DFT results

Compound; System; Method; Remark; Isotropic ¹³⁹La hyperfine coupling a [MHz]; Axial ¹³⁹La hyperfine coupling b (A∥ = a + 2b) [MHz]
hexagonal La₂O₃; Cu_La, charge +1, spin 1/2, about C1 symmetry, nucleus: La with 7 O at 2.29 to 2.70 Å, 2.68 Å from the atom with the most spin; r²SCAN on HSE06 geometries; "a lower, rearranged state exists; the isotropic part lacks core polarization"; -7.05; 28.9